TiPt₃SSe₇ [#6], at 2 GPa
functional: r²SCAN+D3(BJ)
V/N: 20.2 Å3/atom

ordered Ge₀.₇₅Sn₀.₂₅ [#225]
functional: DFT-PBEsol
density of electronic states g(E) within roughly 0.2 eV on either side of the Fermi level: 0.586 states/eV per atom
average v_F: 10.99 10⁵ m/s

Pt₅Ni₃Ge₂Si₆ [#6], +1.5% uniaxial strain along [100]
functional: DFT-PBE
lattice parameter along the a axis: 8.221 Å
cell length b: 3.542 Å
cell parameter along the c axis: 8.121 Å
ρ_calc: 10.32 g/cm3
mean nearest-neighbour distance: 2.387 Å
minimum first-shell distance around Ge: 2.447 Å

ZrW₂MoN₄ [#156], +1% uniaxial strain along [11-20]
functional: DFT (r2SCAN)
lattice parameter along the a axis: 2.895 Å
cell parameter along the c axis: 11.63 Å
ρ_calc: 11.94 g/cm3
mean nearest-neighbour distance: 2.184 Å
minimum first-shell distance around W: 2.163 Å
largest W–ligand distance in the first coordination shell: 2.213 Å

InAlO₃ [#155]
functional: GW (G0W0@PBE)
computed lowest direct bandgap: 4.590 eV

BaSrHf₂O₆ [#123], +3% biaxial strain in the (001) plane
functional: HSE06@PBE
computed bandgap: 5.20 eV

B₃PAs₂ [#44], +2.4% biaxial strain in the (100) plane
functional: PET-MAD-S 1.6 (machine-learned potential)
lowest ω_opt(Γ) (< 0 if imaginary): 182.9 1/cm

LaIn₃ [#221]
functional: rev-vdW-DF2
remark: doubtful
density of electronic states g(E) within roughly 0.2 eV on either side of the Fermi level: 0.504 states/eV per atom
average v_F: 6.150 10⁵ m/s

PdCoOS [R3m]
functional: DFT (r2SCAN)
remark: doubtful
density of electronic states g(E) within roughly 0.2 eV on either side of the Fermi level: 0.240 states/eV per atom

CsCu₂Br₃ [#63], -0.5% uniaxial strain along [010]
functional: DFT (r2SCAN)
hole eff. mass (directional harmonic avg.): 2.031 m_e
total energy per atom referenced to zero strain: 0.050 meV atom⁻¹
applied uniaxial stress (σ > 0 for tension): -0.046 GPa

KCd₄As₃ [#166]
functional: r²SCAN+D3(BJ)-ATM
remark: doubtful: it includes the strain energy of another functional's geometry
ΔE_f: -0.34 eV atom⁻¹

Si2GeSn [P3m1], +1.5% uniaxial strain along [11-20]
functional: DFT-PBE
mean transverse strain ε_trans: -0.280 %